Within r2SCAN meta-GGA, AgZnIn4 in P4/nbm, No. 125 is found to have an E_p,mid/E_p,max of the three principal plasma energies of 1, a solar absorptance of a flat surface of 13 %, a luminous transmittance in daylight (10 nm film) of 15 %, a quasi-static Q_LSPR (−ε_1/ε_2) at 633 nm of 2.04, an optical reflectance for 633 nm light of 87 % and a polarised reflectance contrast ΔR at 633 nm of 0 points. Within r2SCAN+rVV10, NaInBi in P4/nmm, No. 129 is found to have an E_p,mid/E_p,max of the three principal plasma energies of 1, a solar absorptance of a flat surface of 54 %, a luminous transmittance in daylight (10 nm film) of 34 %, a quasi-static Q_LSPR (−ε_1/ε_2) at 1550 nm of 2.68, an optical reflectance for 1550 nm light of 68 % and a polarised reflectance contrast ΔR at 1550 nm of 66 points. Within r2SCAN meta-GGA, Na2Ca2Bi3 in I213 is found to have an E_p,mid/E_p,max of the three principal plasma energies of 1, a solar absorptance of a flat surface of 54 %, a luminous transmittance in daylight (10 nm film) of 69 %, a quasi-static Q_LSPR (−ε_1/ε_2) at 633 nm of 0.40, an optical reflectance for 633 nm light of 40 % and a polarised reflectance contrast ΔR at 633 nm of 0 points. Within r2SCAN meta-GGA, Ca8Mg2NiPt in P-4m2, No. 115 is found to have an E_p,mid/E_p,max of the three principal plasma energies of 1, a solar absorptance of a flat surface of 30 %, a luminous transmittance in daylight (10 nm film) of 47 %, a quasi-static Q_LSPR (−ε_1/ε_2) at 633 nm of 1.24, an optical reflectance for 633 nm light of 72 % and a polarised reflectance contrast ΔR at 633 nm of 0 points. Ti5Ge2N8 in Cmmm, No. 65 was studied in r2SCAN meta-GGA, where its E_p,mid/E_p,max of the three principal plasma energies equals 0.82, its solar absorptance of a flat surface equals 56 %, its luminous transmittance in daylight (10 nm film) equals 50 %, its quasi-static Q_LSPR (−ε_1/ε_2) at 800 nm equals 0.00, its optical reflectance for 800 nm light equals 52 % and its polarised reflectance contrast ΔR at 800 nm equals 22 points. IrGe in Pnma, No. 62 was studied in r2SCAN meta-GGA, where its E_p,mid/E_p,max of the three principal plasma energies equals 0.78, its solar absorptance of a flat surface equals 50 %, its luminous transmittance in daylight (200 nm film) equals 0.00 %, its quasi-static Q_LSPR (−ε_1/ε_2) at 555 nm equals 0.00, its optical reflectance for 555 nm light equals 45 % and its polarised reflectance contrast ΔR at 555 nm equals 14 points. Within r2SCAN meta-GGA, Sc2Mg3Ga6Al9 in R-3m is found to have an E_p,mid/E_p,max of the three principal plasma energies of 1, a solar absorptance of a flat surface of 23 %, a luminous transmittance in daylight (10 nm film) of 10 %, a quasi-static Q_LSPR (−ε_1/ε_2) at 532 nm of 0.75, an optical reflectance for 532 nm light of 75 % and a polarised reflectance contrast ΔR at 532 nm of 2 points. Within r2SCAN+rVV10, CsCl-type LuCu is found to have an E_p,mid/E_p,max of the three principal plasma energies of 1, a solar absorptance of a flat surface of 34 % and a luminous transmittance in daylight (10 nm film) of 55 %. Within r2SCAN meta-GGA, CuZnSn in F-43m, No. 216 is found to have an E_p,mid/E_p,max of the three principal plasma energies of 1, a solar absorptance of a flat surface of 26 %, a luminous transmittance in daylight (10 nm film) of 19 %, a quasi-static Q_LSPR (−ε_1/ε_2) at 633 nm of 0.03, an optical reflectance for 633 nm light of 46 % and a polarised reflectance contrast ΔR at 633 nm of 0 points. K3PtAu3 in Cmcm, No. 63 was studied in r2SCAN meta-GGA, where its E_p,mid/E_p,max of the three principal plasma energies equals 0.85, its solar absorptance of a flat surface equals 55 %, its quasi-static Q_LSPR (−ε_1/ε_2) at 1064 nm equals 0.23, its optical reflectance for 1064 nm light equals 46 % and its polarised reflectance contrast ΔR at 1064 nm equals 49 points. Nb3Mo2TcAl2 in C2, No. 5 was studied in r2SCAN meta-GGA, where its E_p,mid/E_p,max of the three principal plasma energies equals 0.99, its solar absorptance of a flat surface equals 39 %, its luminous transmittance in daylight (10 nm film) equals 16 %, its quasi-static Q_LSPR (−ε_1/ε_2) at 633 nm equals 0.00, its optical reflectance for 633 nm light equals 57 % and its polarised reflectance contrast ΔR at 633 nm equals 3 points. Pd2CuZn2Al in P212121, No. 19 was studied in r2SCAN meta-GGA, where its E_p,mid/E_p,max of the three principal plasma energies equals 0.96, its solar absorptance of a flat surface equals 32 %, its luminous transmittance in daylight (10 nm film) equals 32 %, its quasi-static Q_LSPR (−ε_1/ε_2) at 800 nm equals 0.96, its optical reflectance for 800 nm light equals 72 % and its polarised reflectance contrast ΔR at 800 nm equals 27 points. Na2BaCd4 in I4/mmm, No. 139 was studied in r2SCAN meta-GGA, where its E_p,mid/E_p,max of the three principal plasma energies equals 0.88, its solar absorptance of a flat surface equals 33 %, its luminous transmittance in daylight (10 nm film) equals 25 %, its quasi-static Q_LSPR (−ε_1/ε_2) at 350 nm equals 2.13, its optical reflectance for 350 nm light equals 74 % and its polarised reflectance contrast ΔR at 350 nm equals 9 points. Mg8Ti3TaCO7N4 in P63mc, No. 186 was studied in r2SCAN meta-GGA, where its E_p,mid/E_p,max of the three principal plasma energies equals 1, its solar absorptance of a flat surface equals 70 %, its luminous transmittance in daylight (200 nm film) equals 5 %, its quasi-static Q_LSPR (−ε_1/ε_2) at 555 nm equals 0.00, its optical reflectance for 555 nm light equals 13 % and its polarised reflectance contrast ΔR at 555 nm equals 2 points. Within r2SCAN+D4, 1T-zirconium ditelluride in P-3m1, No. 164 (wavelength: 705, thickness: 10) (remark: only rough, in a semimetal) is found to have an E_p,mid/E_p,max of the three principal plasma energies of 1. Within r2SCAN meta-GGA, Mg4Cu20CdZn15 in R-3m, No. 166 is found to have an E_p,mid/E_p,max of the three principal plasma energies of 1, a solar absorptance of a flat surface of 18 %, a luminous transmittance in daylight (10 nm film) of 59 %, a quasi-static Q_LSPR (−ε_1/ε_2) at 633 nm of 8.34, an optical reflectance for 633 nm light of 94 % and a polarised reflectance contrast ΔR at 633 nm of 0 points.